amorphous Ta2O5 with 4.7 OH per nm², bis(ethylcyclopentadienyl)ruthenium adsorbed on a full inhibitor layer of butanethiol (bound by BuSH + OH* → C4H9S* + H2O; 3.1 per nm²), 1.27 nm² cell, gas at 10 Pa / transition-state theory on rev-vdW-DF2//r2SCAN+rVV10 (remark: not checked against measurements; one patch of a glass that a learned potential made; the slab has a lower form; with estimated vibrations) / log10 of the equilibrium site occupancy (fraction of sites) by the intact molecule at 250 °C, neglecting reactions -8.4
the reaction MoO2Br2* → MoO2Br* + Br* on Mo(110) precovered with 14.3 Zn per nm², 1.12 nm² cell / harmonic transition-state theory on rev-vdW-DF2 (remark: this method missed its lab check on clean surfaces' barriers; the barrier may be far too high, as the path may not begin at the reactant's lowest pose; DFT didn't follow the whole path; may be too fast, as any rise to the separated fragments isn't counted) / log10(k1/s⁻¹), forward step, T = 200 °C 7.5 / log10(k1/s⁻¹), forward step, T = 300 °C 8.4 / log10(k1/s⁻¹), forward step, T = 400 °C 9.1 / log10 of the reactive sticking probability at 300 °C 0.0
a-HfO2 with a surface OH coverage of 6.7 per nm², reaction [C6H5S]* + HfCp(NMe2)3 → NMe2* + [C6H5S]Hf(C5H5)(NMe2)2 (HfCp(NMe2)3 = (cyclopentadienyl)tris(dimethylamido)hafnium) at a full inhibitor layer of benzenethiol (bound by PhSH + OH* → C6H5S* + H2O; 4.2 per nm²), less one molecule per cell,, 1.19 nm² surface unit cell, gas-phase pressure of 10 Pa / transition-state theory on HSE06-D3(BJ)//r2SCAN+rVV10 (remark: not checked against measurements; from a constrained structure, not a true saddle; one patch of a glass that a learned potential made; with estimated vibrations) / log10 of the rate constant from the adsorbed state in s⁻¹ at 250 °C -7.9
gas-phase reaction AlHCl2 → AlCl + HCl / transition-state theory on CCSD(T)//PBE0-D3(BJ) with Lindemann falloff (remark: the same calculation in ωB97M-V missed its lab check on main-group rates) / base-10 logarithm of the reaction rate constant in s⁻¹ at 300 °C in N2 at 100 Pa -14.5
decomposition of surface-bound CHNH to surface-bound CNH and hydrogen adatom on Ni(111) / rev-vdW-DF2 (remark: not checked against measurements) / reaction energy at infinite separation of the adsorbed species -0.16 eV
bare β-Si3N4(0001), surface Si atom (bonded to H and 3 N; 0.2 Å below the adsorbate-free surface's top heavy atom) beside reacted EtSH (split into C2H5S (on N and Si) and H (on Si)), coverage 0.67 per nm² / r2SCAN+rVV10 (remark: the surface is metastable, as it has a lower form; other products may be lower) / interatomic distance between bonded Si and H atoms 1.46 angstrom / shortest Si–N bond length 1.73 angstrom / largest bonded Si–N distance 1.79 angstrom
S-Al2CuMg, r2SCAN cell and atomic positions, with b > c > a / DFT-r2SCAN / average Fermi velocity 10.6 ×10⁵ m/s
SbOF⁺ + F + 2e⁻ channel in electron ionization of gaseous SbOF2 / CCSD(T)//ωB97X-D3(BJ) (remark: not checked against measurements) / thermochemical onset at 0 K 13.39 eV
yttrium and niobium co-doped ZrO2, monoclinic P21/c polymorph, 6.25% and 6.25% of cation sites respectively, no applied stress, one SQS realization with cell contents Zr28Y2Nb2O64 / r2SCAN+rVV10 / effective coordination number (ECN) of O 3.4 / average length of bonds to O 2.140 angstrom
a-In-Zn-O (cation ratio In:Zn = 1:3), O atom (bonded to 2 In and 2 Zn; to 2 In and 1 Zn without the defect; 2.97 Å from the defect) at interstitial H (charge -1; as a hydroxyl; nearest metals Zn at 2.4 Å, Zn at 2.4 Å, In at 2.5 Å, In at 2.6 Å and Zn at 3.4 Å) / HSE06 on r2SCAN geometries (remark: such values missed their lab check; a learned potential made the glass; it may ionize in a larger cell; metals trap two of the electrons, and in HSE06 such forms are almost never as stable as charge +1) / nuclear quadrupole coupling constant C_Q of ¹⁷O 4.39 MHz
Cu(111) (clean surface), dichlorobis(cyclopentadienyl)hafnium adsorbed on a full inhibitor layer of aniline (bound by aniline → C6H6N* + ½ H2; 5.4 per nm²), less one molecule per cell,, simulation cell cross-section 1.48 nm² / transition-state theory on optB88-vdW//r2SCAN+rVV10 (remark: not checked against measurements; with estimated vibrations) / Arrhenius activation energy for molecular desorption (250 °C) 0.72 eV / log10 of the molecular desorption rate constant in s⁻¹ at 150 °C 9.0 / log10 of the molecular desorption rate constant in s⁻¹ at 250 °C 10.7 / log10 of the molecular desorption rate constant in s⁻¹ at 350 °C 11.8
Co (P6_3/mmc), (01-16) surface plane, non-reconstructed, misoriented from the (0001) plane / RPBE on rescaled PBEsol geometries (remark: not checked against measurements) / surface energy σ 2.14 J m⁻²; vs expt.: Co (phase not stated): mean surface energy = 1.95 J/m² (at melting point)
reaction Ni(CO)4* → Ni(CO)3* + CO* on Al/Ni-terminated NiAl(110) precovered with 4.3 CO per nm², cell cross-section 0.94 nm^2 / r2SCAN+rVV10//rev-vdW-DF2 (remark: the same calculation in rev-vdW-DF2 missed its lab check on clean surfaces' barriers; an adsorbed state may be short-lived; it may split as it lands) / activation barrier relative to the adsorbed reactant 0.15 eV
amorphous In-Ga-Zn oxide (In:Ga:Zn = 3:1:1), Zn atom (bonded to 4 O; 3.14 Å from the defect) at interstitial H (charge -1; as a hydroxyl; nearest metals In at 2.7 Å, In at 2.8 Å, In at 2.9 Å, Ga at 2.9 Å and Zn at 3.1 Å) / LAK on r2SCAN geometries (remark: such values missed their lab check; a learned potential made the glass; it may ionize in a larger cell; metals trap two of the electrons, and in HSE06 such forms are almost never as stable as charge +1; includes a lasting rearrangement of the glass) / nuclear quadrupole coupling constant C_Q of ⁶⁷Zn 31.7 MHz
O-site vacancy in 1:2 In:Ga amorphous oxide (cation atomic ratio), 180-atom supercell, sample 4 / HSE06 (relaxed in HSE06) + transition-state theory with r2SCAN prefactors (remark: a learned potential made the glass; not checked against measurements; corrected for the glass's own relaxation) / Ea from an Arrhenius fit of the defect diffusivity over 100–400 °C, charge state +2 1.20 eV / base-10 logarithm of the diffusivity prefactor D0 in cm²/s in the +2 charge state, 100–400 °C -1.6
free pair of neutral calcium and krypton atoms, lowest state identified, spin-unrestricted SCF / scalar-relativistic ωB97M-V (remark: unlike r2SCAN's) / net number of unpaired electrons at 1.1 Å 2
lone Ru adatom on a suspended 1H-MoS2 sheet, one layer thick, strained 6% in biaxial tension, with two nearest S vacancies on opposite surfaces / rev-vdW-DF2 on r2SCAN+rVV10 geometries (remark: not checked against measurements; assumes that the spin changes freely; leaving the opening costs more) / energy barrier for passing through the monolayer from the landing site 0.51 eV / trans-sheet penetration energy barrier measured from the deepest adsorption or binding site 0.69 eV
[Al(C5HF6O2)(H2O)4]2+ in water, octahedral, singlet, ligand bound by 2 carbonyl O; ligand, in any protonation state: hexafluoroacetylacetonate / ωB97M-V/SMD//B3LYP-D4 with no outer waters / HOMO level -10.241 eV / LUMO level (possibly a diffuse orbital) -0.948 eV / continuum solvation energy -962.8 kJ mol⁻¹ / dipole moment relative to the centre of mass 27.98 D
fcc Ir(100) with 7.6 F atoms per nm², deposited at random and annealed, mean of 2 samples, 118 Å² surface cell / DFT-r2SCAN / mean interatomic distance of bonded Ir–F pairs linking added atoms and substrate 2.08 angstrom
the gas-phase dissociation Ni(CO)2(thf)⁺ → Ni(CO)2⁺ + THF, thf: tetrahydrofuran / ωB97M-V//ωB97X-D3(BJ) (remark: not checked against measurements; the double hybrid and the other functionals disagree) / 0 K dissociation energy 1.80 eV
reaction Ru(EtCp)2(g) + 14 HCOOH(g) → Ru(s) + 28 CO(g) + 23 H2(g) / RPBE//rev-vdW-DF2 (remark: this method missed its lab check, putting depositions too far uphill) / reaction energy without zero-point or thermal corrections 30.22 eV / ΔG_rxn (200 °C, each gas at 1 bar) 0.27 eV / ΔG_rxn (300 °C, each gas at 1 bar) -4.72 eV / ΔG_rxn (400 °C, each gas at 1 bar) -9.74 eV
Re3Ge7 (Cmcm), relaxed using the r2SCAN functional, a the shortest axis and c the longest / DFT-HSE06 / product of bulk resistivity and electron mean free path for current along a, with constant mean free path 35.8 ×10⁻¹⁶ Ω m² / (ρ₀λ)_b, constant mean free path 228 ×10⁻¹⁶ Ω m² / (ρ₀λ)_c, constant mean free path 322 ×10⁻¹⁶ Ω m² / ρ·λ (constant-MFP model, with ρ taken as 3/Tr σ) 84.7 ×10⁻¹⁶ Ω m²
hydroxylated α-Al2O3(0001), with 15.3 bridging OH per nm², reaction O-H* + HfI4 → O-HfI3* + HI (first ligand exchange), 1.37 nm² cell / r2SCAN+rVV10 / Bader atomic charge Q(H) of the reacting atom in the transition-state structure 0.24 e / Bader atomic charge Q(Hf) of the reacting atom in the transition-state structure 2.40 e / Bader atomic charge Q(I) of the reacting atom in the transition-state structure -0.31 e
gaseous SOF3⁺, singlet, cation of: trifluorooxosulfur / ωB97X-D3(BJ) / zero-point energy EZP 0.431 eV / lowest harmonic vibrational frequency 368 1/cm / highest normal-mode frequency (harmonic) 1576 1/cm